Calculated properties

| compound | system | method | remark | ²⁷Al isotropic hyperfine coupling constant [MHz] | ²⁷Al dipolar hyperfine coupling b (A_∥ = a_iso + 2b) [MHz] |
|---|---|---|---|---|---|
| AlN | point defect W_Al, charge -1, spin 2, about Cs symmetry, nucleus: Al with 4 N at 1.83 to 1.90 Å, 3.32 Å from the atom with the most spin, mean of 2 alike | r2SCAN on HSE06 geometries | sensitive to the k-mesh; the isotropic part lacks core polarization | 10.1 | 0.53 |
| corundum (Al₂O₃) | point defect Mo_Al, charge +1, spin 1, about C1 symmetry, nucleus: Al with 6 O at 1.85 to 1.97 Å, 3.27 Å from the atom with the most spin | PBEsol on HSE06 geometries | the isotropic part lacks core polarization | 9.01 | 0.87 |